At the r2SCAN+rVV10 level, pyrite-type MnTe2 shows a density of 6.116 g/cc, an average nearest-neighbor distance ⟨dNN⟩ of 2.825 angstrom, a lattice parameter a of 6.958 angstrom and a closest interatomic contact involving manganese of 2.907 angstrom. When MnTe2 (Pa-3) is measured, the density is 6.15 g/cm³ (from lattice constant) and a = 6.951 Å (pyrite).

At the rMS-RPBEl level, TaPtCoZn (F-43m, #216) (remark: not the ground state) shows a N(E) within ~0.2 eV of EF of 0.204 states/eV per atom, a Fermi velocity averaged over the Fermi surface of 3.489 10⁵ m/s, a spin polarization ratio near the Fermi energy of 60.28 % and a highest spin moment of any atom of 1.678 Bohr magnetons.

At the DFT-PBEsol level, Sr4Ti3O10 (I4/mmm) (at 12 GPa) shows an electron effective mass of 0.56 m_e.

According to rSCAN, MnAu2Ga (Fm-3m, #225) (in the unit cell of MnRh2Ga) has a N(E) within ~0.2 eV of EF of 0.306 states/eV per atom, a Fermi velocity averaged over the Fermi surface of 9.644 10⁵ m/s, a spin polarization ratio near the Fermi energy of -17.49 % and a highest spin moment of any atom of 3.690 Bohr magnetons.